Simulation summary

Within r2SCAN, BaZrPd2Sb2 (No. 164) is found to have a V/N of 25 Å³/atom. MnAu5 (No. 59) ((100) plane strained biaxially by +1.2%) was studied in PBEsol, where its unit-cell edge length a equals 3.808 Å, its cell parameter along the b axis equals 8.872 Å, its length of lattice vector c equals 5.913 Å, its volumetric mass density equals 17.29 g/cc, its average nearest-neighbor distance ⟨dNN⟩ equals 2.797 Å and its shortest bond length from Mn to its first coordination sphere equals 2.790 Å. Sc8SnGe3N2 (No. 38) was studied in r2SCAN+SOC, where its electronic DOS in a window of about ±0.4 eV centered on the Fermi energy equals 0.651 states/eV per atom. V3CAs (Cmcm) was studied in PBEsol, where its incompressibility equals 209 GPa. Within PET-OMAD-S (machine-learned potential), Ca3PdGa3Ge2 (No. 189) is found to have a ΔEf of -0.7 eV per atom. Cr2RhPt (No. 65) (constrained to the V2RhPt lattice) was studied in TM, where its electronic DOS in a window of about ±0.2 eV centered on the Fermi energy equals 1.062 states/eV per atom, its average band velocity magnitude at EF equals 3.517 10⁵ m/s, its spin polarization ratio near the Fermi energy equals 18.45 % and its maximum local spin moment equals 0.902 μ_B. Within MACE-MPA-0 (machine-learned potential), Ni3O8 (No. 148) (remark: without LO-TO splitting) is found to have a highest optical phonon frequency at Γ of 951 cm-1. Within MVS, CO2 (carbon dioxide) (No. 136) is found to have an energy at which optical absorption first reaches 10 per micrometre of 9.232 eV, a R(589 nm) of 3.560 %, a real refractive index (589 nm) of 1.465, an extinction coefficient at 589 nm of 0.000, a real refractive index (193 nm) of 1.621 and an extinction coefficient at 193 nm of 0.000. When CO2 (solid, Pa-3) is measured, the refractive index is 1.41 (at 589 nm). Hf3ZnO (Cmcm) (on the lattice of Hf3NiO) was studied in HSE06, where its electronic DOS in a window of about ±0.2 eV centered on the Fermi energy equals 0.364 states/eV per atom. Within r2SCAN, In3AlAs4 (P2/m) (on the lattice of In3AlSb4) (remark: doubtful: a control may not isolate what it is meant to, or may not be quite as described) is found to have an electronic DOS in a window of about ±0.2 eV centered on the Fermi energy of 0.445 states/eV per atom. Within PBEsol, Nb5CN4 (R-3m) is found to have a ΔEf of -1.1 eV per atom. K2TaNbO6 (Cm) was studied in r2SCAN (remark: without LO-TO splitting), where its highest optical phonon frequency at Γ equals 836 cm-1. Within PET-OMat-S (machine-learned potential), GdCoGe3 (Pmn21) is found to have a V/N of 19 Å³/atom. Within PBEsol, ordered Fe3Sn0.5Si0.5 (No. 123) (under uniaxial strain of +3.6% in the [110] direction, other dimensions fixed) is found to have a magnetic moment of 1.5 Bohr magnetons per atom. Cs2Sn2O5 (No. 12) was studied in vdW-DF3-opt1, where its computed smallest direct gap equals 1.518 eV. UPt4Au (No. 216) was studied in WC, where its magnetic moment equals 0.2 Bohr magnetons per atom.